First-principles data

Q: What does r²SCAN give for Pd2SbTe2 [C2/m, No. 12]?
A: The interband part of Im ε(ω) at a photon energy of 0.5 eV is 64, the interband part of Im ε(ω) at a photon energy of 0.75 eV is 50, the interband part of Im ε(ω) at a photon energy of 1 eV is 39, the interband part of Im ε(ω) at a photon energy of 1.25 eV is 36, the interband part of Im ε(ω) at a photon energy of 1.5 eV is 31 and the interband part of Im ε(ω) at a photon energy of 2 eV is 20.

Q: What does r²SCAN give for Ni9ZnSi2 [P4/mmm, No. 123]?
A: The interband part of Im ε(ω) at a photon energy of 0.5 eV is 43, the interband part of Im ε(ω) at a photon energy of 0.75 eV is 62, the interband part of Im ε(ω) at a photon energy of 1 eV is 72, the interband part of Im ε(ω) at a photon energy of 1.25 eV is 64, the interband part of Im ε(ω) at a photon energy of 1.5 eV is 47 and the interband part of Im ε(ω) at a photon energy of 2 eV is 25.

Q: What does r²SCAN give for MgRhSi2 [Cmcm, No. 63]?
A: The interband part of Im ε(ω) at a photon energy of 3 eV is 16 and the interband part of Im ε(ω) at a photon energy of 5 eV is 9.5.

Task: estimate the r²SCAN result for Cu6AuAl2 [P-1, No. 2].
Answer: interband part of Im ε(ω) at a photon energy of 0.5 eV 85, interband part of Im ε(ω) at a photon energy of 0.75 eV 37, interband part of Im ε(ω) at a photon energy of 1 eV 20, interband part of Im ε(ω) at a photon energy of 1.25 eV 9.5, interband part of Im ε(ω) at a photon energy of 1.5 eV 6.0 and interband part of Im ε(ω) at a photon energy of 2 eV 3.7

Q: What does r²SCAN give for Ir3PtGe4 [Pm, No. 6]?
A: The interband part of Im ε(ω) at a photon energy of 0.5 eV is 18, the interband part of Im ε(ω) at a photon energy of 0.75 eV is 12, the interband part of Im ε(ω) at a photon energy of 1 eV is 8.2, the interband part of Im ε(ω) at a photon energy of 1.25 eV is 9.2, the interband part of Im ε(ω) at a photon energy of 1.5 eV is 11 and the interband part of Im ε(ω) at a photon energy of 2 eV is 17.

Task: estimate the r²SCAN result for Sr2PdIn2Sn4 [I4/mmm, No. 139].
Answer: interband part of Im ε(ω) at a photon energy of 3 eV 11 and interband part of Im ε(ω) at a photon energy of 5 eV 4.9

Task: estimate the r²SCAN result for La2PdSi3 [Imm2].
Answer: interband part of Im ε(ω) at a photon energy of 3 eV 13 and interband part of Im ε(ω) at a photon energy of 5 eV 9.6

Task: estimate the r²SCAN result for Ca6PtAg [Amm2, No. 38].
Answer: interband part of Im ε(ω) at a photon energy of 3 eV 2.6 and interband part of Im ε(ω) at a photon energy of 5 eV 3.2

Task: estimate the r²SCAN result for Sr2CuZn3Sn4 [P-4m2, No. 115].
Answer: interband part of Im ε(ω) at a photon energy of 0.5 eV 64, interband part of Im ε(ω) at a photon energy of 0.75 eV 25, interband part of Im ε(ω) at a photon energy of 1 eV 17, interband part of Im ε(ω) at a photon energy of 1.25 eV 12, interband part of Im ε(ω) at a photon energy of 1.5 eV 14 and interband part of Im ε(ω) at a photon energy of 2 eV 20

Q: What does r²SCAN give for Ba4CaTa3O12 [Im-3m, No. 229]?
A: The interband part of Im ε(ω) at a photon energy of 3 eV is 0.02 and the interband part of Im ε(ω) at a photon energy of 5 eV is 4.1.

Q: What does r²SCAN give for MgZn2-type ErRe2?
A: The interband part of Im ε(ω) at a photon energy of 0.5 eV is 68, the interband part of Im ε(ω) at a photon energy of 0.75 eV is 67, the interband part of Im ε(ω) at a photon energy of 1 eV is 48, the interband part of Im ε(ω) at a photon energy of 1.25 eV is 47, the interband part of Im ε(ω) at a photon energy of 1.5 eV is 41 and the interband part of Im ε(ω) at a photon energy of 2 eV is 28.

Q: What does r2SCAN+rVV10 give for BaScSb [P4/nmm]?
A: The interband part of Im ε(ω) at a photon energy of 0.5 eV is 19, the interband part of Im ε(ω) at a photon energy of 0.75 eV is 15, the interband part of Im ε(ω) at a photon energy of 1 eV is 13, the interband part of Im ε(ω) at a photon energy of 1.25 eV is 9.0, the interband part of Im ε(ω) at a photon energy of 1.5 eV is 6.0 and the interband part of Im ε(ω) at a photon energy of 2 eV is 6.1.

Q: What does r2SCAN+rVV10 give for Bi2InTe4 [R-3m, No. 166]?
A: The interband part of Im ε(ω) at a photon energy of 0.5 eV is 0.11, the interband part of Im ε(ω) at a photon energy of 0.75 eV is 0.85, the interband part of Im ε(ω) at a photon energy of 1 eV is 6.7, the interband part of Im ε(ω) at a photon energy of 1.25 eV is 31, the interband part of Im ε(ω) at a photon energy of 1.5 eV is 31 and the interband part of Im ε(ω) at a photon energy of 2 eV is 24.

Q: What does r²SCAN give for SrRhCu2 [R3m]?
A: The interband part of Im ε(ω) at a photon energy of 0.5 eV is 19, the interband part of Im ε(ω) at a photon energy of 0.75 eV is 21, the interband part of Im ε(ω) at a photon energy of 1 eV is 18, the interband part of Im ε(ω) at a photon energy of 1.25 eV is 17, the interband part of Im ε(ω) at a photon energy of 1.5 eV is 16 and the interband part of Im ε(ω) at a photon energy of 2 eV is 15.

Q: What does r²SCAN give for LaYRuPd [F-43m, No. 216]?
A: The interband part of Im ε(ω) at a photon energy of 3 eV is 12 and the interband part of Im ε(ω) at a photon energy of 5 eV is 7.8.

Q: What does r²SCAN give for Ca5Sn4 [C2/m, No. 12]?
A: The interband part of Im ε(ω) at a photon energy of 3 eV is 12 and the interband part of Im ε(ω) at a photon energy of 5 eV is 5.6.

Task: estimate the r²SCAN result for CuAuZn4 [C2/m, No. 12].
Answer: interband part of Im ε(ω) at a photon energy of 3 eV 9.3 and interband part of Im ε(ω) at a photon energy of 5 eV 4.4

Q: What does r²SCAN give for Mg4Pd5Ga [P4/mmm, No. 123]?
A: The interband part of Im ε(ω) at a photon energy of 3 eV is 6.6 and the interband part of Im ε(ω) at a photon energy of 5 eV is 5.3.

Task: estimate the r²SCAN result for Mg2PdSn2 [C2/m, No. 12].
Answer: interband part of Im ε(ω) at a photon energy of 3 eV 15 and interband part of Im ε(ω) at a photon energy of 5 eV 5.4

Q: What does r²SCAN give for CaSc4Pt5 [P4/mmm, No. 123]?
A: The interband part of Im ε(ω) at a photon energy of 0.5 eV is 51, the interband part of Im ε(ω) at a photon energy of 0.75 eV is 43, the interband part of Im ε(ω) at a photon energy of 1 eV is 24, the interband part of Im ε(ω) at a photon energy of 1.25 eV is 19, the interband part of Im ε(ω) at a photon energy of 1.5 eV is 11 and the interband part of Im ε(ω) at a photon energy of 2 eV is 8.1.

Q: What does r²SCAN give for SrIr2GaSi [P4/nmm, No. 129]?
A: The interband part of Im ε(ω) at a photon energy of 0.5 eV is 34, the interband part of Im ε(ω) at a photon energy of 0.75 eV is 48, the interband part of Im ε(ω) at a photon energy of 1 eV is 36, the interband part of Im ε(ω) at a photon energy of 1.25 eV is 23, the interband part of Im ε(ω) at a photon energy of 1.5 eV is 21 and the interband part of Im ε(ω) at a photon energy of 2 eV is 21.

Q: What does r²SCAN give for CaRu2Zn2C [P4/mmm, No. 123]?
A: The interband part of Im ε(ω) at a photon energy of 3 eV is 12 and the interband part of Im ε(ω) at a photon energy of 5 eV is 5.8.

Q: What does r²SCAN give for Ca2LaYS4 [P2/m, No. 10]?
A: The interband part of Im ε(ω) at a photon energy of 0.5 eV is 1.9, the interband part of Im ε(ω) at a photon energy of 0.75 eV is 1.7, the interband part of Im ε(ω) at a photon energy of 1 eV is 7.1, the interband part of Im ε(ω) at a photon energy of 1.25 eV is 2.9, the interband part of Im ε(ω) at a photon energy of 1.5 eV is 1.4 and the interband part of Im ε(ω) at a photon energy of 2 eV is 1.2.

Q: What does r²SCAN give for Mg2AuIn8 [P4/mmm, No. 123]?
A: The interband part of Im ε(ω) at a photon energy of 3 eV is 4.8 and the interband part of Im ε(ω) at a photon energy of 5 eV is 1.3.

Task: estimate the r²SCAN result for Hf2Ir3Zn2 [C2/m].
Answer: interband part of Im ε(ω) at a photon energy of 3 eV 14 and interband part of Im ε(ω) at a photon energy of 5 eV 15

Q: What does r²SCAN give for Pd5Se2 [C2/c]?
A: The interband part of Im ε(ω) at a photon energy of 3 eV is 12 and the interband part of Im ε(ω) at a photon energy of 5 eV is 5.3.

Q: What does r²SCAN give for Ca3AuZn8 [R3m, No. 160]?
A: The interband part of Im ε(ω) at a photon energy of 0.5 eV is 111, the interband part of Im ε(ω) at a photon energy of 0.75 eV is 66, the interband part of Im ε(ω) at a photon energy of 1 eV is 51, the interband part of Im ε(ω) at a photon energy of 1.25 eV is 47, the interband part of Im ε(ω) at a photon energy of 1.5 eV is 32 and the interband part of Im ε(ω) at a photon energy of 2 eV is 20.

Task: estimate the r²SCAN result for CeMgRuRh [Pmmm, No. 47].
Answer: interband part of Im ε(ω) at a photon energy of 3 eV 23 and interband part of Im ε(ω) at a photon energy of 5 eV 11

Q: What does r²SCAN give for Ag3Zn5 [Cmmm]?
A: The interband part of Im ε(ω) at a photon energy of 0.5 eV is 43, the interband part of Im ε(ω) at a photon energy of 0.75 eV is 18, the interband part of Im ε(ω) at a photon energy of 1 eV is 14, the interband part of Im ε(ω) at a photon energy of 1.25 eV is 20, the interband part of Im ε(ω) at a photon energy of 1.5 eV is 20 and the interband part of Im ε(ω) at a photon energy of 2 eV is 16.

Q: What does r²SCAN give for Ba2CdGa7 [P-4m2, No. 115]?
A: The interband part of Im ε(ω) at a photon energy of 3 eV is 18 and the interband part of Im ε(ω) at a photon energy of 5 eV is 5.2.

Task: estimate the r²SCAN result for La2ScPt3Ga4 [P-4m2, No. 115].
Answer: interband part of Im ε(ω) at a photon energy of 0.5 eV 57, interband part of Im ε(ω) at a photon energy of 0.75 eV 48, interband part of Im ε(ω) at a photon energy of 1 eV 39, interband part of Im ε(ω) at a photon energy of 1.25 eV 23, interband part of Im ε(ω) at a photon energy of 1.5 eV 19 and interband part of Im ε(ω) at a photon energy of 2 eV 17

Q: What does r²SCAN give for Y3Ru2Ga3 [Cmcm, No. 63]?
A: The interband part of Im ε(ω) at a photon energy of 3 eV is 13 and the interband part of Im ε(ω) at a photon energy of 5 eV is 6.4.